[r²SCAN+rVV10] InZrI6 (C2): calculated electronic band gap of a single layer = 0.16 eV, calculated minimum spin-conserving direct band gap of the monolayer = 0.82 eV, calculated E_g (monolayer, with SOC) = 0.07 eV
[DFT (r2SCAN)] MoSb2S (C2/m), (100) surface, ending in half a plane of Sb over Sb, S and Sb and, on the other side, ending in half a plane of Sb over S, Sb, Mo, Mo, Sb, S, Sb, Sb, S and Sb: mean surface energy γ = 0.43 J/m², average isotropic surface stress (positive = tensile) = 0.7 N/m
[hybrid DFT (HSE06)] baddeleyite-type hafnia, zirconium-oxygen pair (Zr_{Hf}–O_{i}): pair binding energy ((Zr_{Hf}-O_{i})[2+] from Zr_{Hf}[0] + O_{i}[2+], energy cost of separating the pair) = 0.04 eV, pair binding energy ((Zr_{Hf}-O_{i})[0] from Zr_{Hf}[0] + O_{i}[0], energy cost of separating the pair) = 0.06 eV, pair binding energy ((Zr_{Hf}-O_{i})[2-] from Zr_{Hf}[0] + O_{i}[2-], energy cost of separating the pair) = 0.07 eV
[r²SCAN+U] CrNbO4 (C2/m), (110) surface, ending in O over O and Cr, from the bulk band edges: ionization energy = 6.31 eV
[r²SCAN+rVV10 with HSE06 band edges] 2H-WSe2 (P63/mmc), Co on W's site, in the growth that favours it most: defect formation energy with E_F halfway between the VBM and CBM = 2.37 eV
[r²SCAN with HSE06 band edges] tetragonal DyPS4 (I41/acd), sulfur self-interstitial (S_{i}) (remark: further charges may be stable; 4f levels left out): (0/2+) charge transition level above the VBM = 0.87 eV, (0/2+) charge transition level below the CBM = 2.34 eV, (2-/0) charge transition level above the VBM = 2.48 eV, (2-/0) charge transition level below the CBM = 0.73 eV
[r²SCAN+rVV10] rhombohedral Ga2EuI6 (R3): shortest Ga–Ga distance = 2.39 Å, Ga–I nearest-neighbor distance = 2.61 Å, Eu–I nearest-neighbor distance = 3.27 Å
[r²SCAN+rVV10 with HSE06 band edges] monoclinic TeSe5 (C2), fluorine dopant on a selenium site (FSe), Wyck. 4c, x/a = 0.11, y/b = 0.62, z/c = 0.82: free-to-bound emission linewidth at 300 K (hole capture in charge state -1) = 0.27 eV
[r²SCAN+rVV10] rhombohedral BiSbTe3 (R3m), excess electron self-trapped as a small polaron (remark: no self-trapped carrier was found): trapping energy E_trap = 0.00 eV
[DFT (r2SCAN)] hexagonal monocalcium aluminate(11-20) surface (P63), O termination above 2 Al, from the bulk band edges: ionization energy = 7.68 eV
[DFT (r2SCAN)] rhombohedral TbLiSe2(10-14) surface (R-3m), TbLiSe2 termination above TbLiSe2: surface energy σ = 0.45 J/m²
[HSE06 on a learned potential's paths] orthorhombic antiperovskite Ba3GeO, barium vacancy diffusion, ion charge: 2, path: the easiest: migration energy barrier = 0.37 eV
[DD-RSH-CAM] rutile TiO2 (P42/mnm), Cu on Ti's site (remark: further charges may be stable): no-phonon line energy for electron trapping by the defect in charge state -1 = 3.09 eV, E_rel (e⁻ capture at q = -1) = 0.99 eV, average phonon energy for electron capture in charge state -1 = 84 meV, Huang–Rhys factor S (lower bound, electron capture, q = -1) = 11.7, configuration-coordinate crossing-point barrier for electron capture by the -1 charge state = 1.12 eV, peak emission energy E_em for electron capture at charge -1 (if radiative) = 2.11 eV
[r²SCAN with HSE06 band edges] tetragonal KNa2O2H (I4mm), potassium self-interstitial (K_{i}): (0/+) charge transition level above the VBM = 3.80 eV, (0/+) charge transition level below the CBM = 0.04 eV
[r²SCAN+rVV10] monoclinic silicon monoselenide (C2): vertical distance between the top and bottom atoms of a layer = 3.59 Å, bulk interlayer spacing = 6.27 Å, shortest interlayer contact = 3.61 Å
[r²SCAN+rVV10 with HSE06 band edges] cubic BeCd3Te4 (P-43m), tellurium vacancy (VTe): zero-phonon transition energy for hole capture by the q = -2 defect = 1.47 eV, lattice relaxation energy for hole capture by the -2 charge state = 0.23 eV, photoluminescence peak energy for radiative recombination of a valence-band hole with the defect in charge state -2 = 1.24 eV, free-to-bound emission linewidth at 300 K (hole capture in charge state -2) = 0.27 eV
[DFT (r2SCAN)] gallium(III) nitride, vacancy-mediated tin diffusion on the gallium sublattice, charge state -2: barrier to migration along the (0 0 1) plane = 2.38 eV, highest transition-state energy among solute hops = 1.31 eV, upper bound for the barrier height of long-range 3-D migration = 2.44 eV
[DFT (r2SCAN)] trigonal V6C2N(0001) surface (P-31m), half a layer of N termination above 3 V: workfunction = 4.84 eV
[hybrid DFT (HSE06)] monoclinic CuBSeS(221) surface (Cc), Se termination above CuB2SeS, from the bulk band edges: E_vac − E_CBM = 3.31 eV
[hybrid DFT (HSE06)] perovskite potassium magnesium trifluoride, potassium-on-magnesium antisite (KMg) (remark: further charges may be stable): (-/0) charge transition level above the VBM = 1.38 eV, (-/0) charge transition level below the CBM = 8.23 eV
[r²SCAN+rVV10] tetragonal cadmium tin arsenide(100) surface (P-4m2), SnAs termination above CdAs: workfunction = 4.37 eV
[r²SCAN with HSE06 band edges] LaS2 (Pnma), N on S's site, site 4c at 0.1 0.25 0.66: number of singly occupied orbitals in the +1 charge state = 0.00, number of singly occupied orbitals in the 0 charge state = 1, number of singly occupied orbitals in the -1 charge state = 0.00
[DFT (r2SCAN)] rhombohedral YRbO2 (R-3m), excess electron self-trapped as a small polaron (remark: no self-trapped carrier was found): trapping energy E_trap = 0.00 eV
[DFT (r2SCAN)] Ag2SiO3 (P212121), (011) surface, ending in Ag over half a plane of Ag and O, from the bulk band edges: ionization energy = 4.72 eV